orthorhombic F₃NOs (Cmcm, orthorhombic); r²SCAN+rVV10; Os-site Vzz: 24.5 ×10²¹ V/m²; asymmetry parameter of the electric field gradient at Os: 0.04; magnitude of the Os quadrupole coupling constant: 510 MHz; highest NQR transition frequency for Os: 255 MHz
monoclinic Ba₃Bi₇Pt₂ (P2/m, monoclinic); r²SCAN+rVV10; Pt-site Vzz: -6.96 ×10²¹ V/m²; asymmetry parameter of the electric field gradient at Pt: 0.54